Computed values

compound, case, method, remark, result
rearranged bare-surface C54-TiSi2(001) with 7.7 I atoms per nm² adsorbed, "removal of one surface atom as TiI4(g), 1.57 nm² cell", r2SCAN+rVV10, "not checked against measurements; a rebuilt layer, which a real surface needn't reach; an upper bound", "minimum removal energy over the sites sampled, any ligands coming from the surface 1.37 eV"
cubic yttrium oxide, "germanium on the yttrium site next to an oxygen interstitial (Ge_Y–O_i), charge 0, spin 1/2, on the Y site with 6 O at a mean 2.28 Å, about C1 symmetry, nucleus: O with 1 Ge at 1.81 Å and 3 Y at 2.33 to 2.44 Å, 4.92 Å from the atom with the most spin", HSE06 hybrid DFT, this charge is never the stable one, p-orbital spin population in the atom's PAW sphere 0.012 electrons